First-principles data

N12 gives KTlInTaSe4 (space group #23) a transverse speed of sound in a polycrystal of 1.176 km/s and an elastic Debye temperature of 124.5 K.

r2SCAN predicts that Be2CdZn2S5 (space group R3m) has a formation energy of -1.0 eV per atom.